Computed values

With anisotropic Eliashberg theory in PBEsol, we obtain for YNb4TcRu4 (space group R-3m) a superconducting transition temperature from anisotropic Eliashberg theory of 14.3 K.